Simulation summary

With r²SCAN, we obtain for the (110) surface of Ti3CrRu4 (P4/mmm) (6.4 Å film) a magnetization M of 0.29 μB per atom.

Calculations on D03 Mn3Si with GGA-PBEsol (remark: doubtful) yield a magnetization M of 0.27 μB per atom.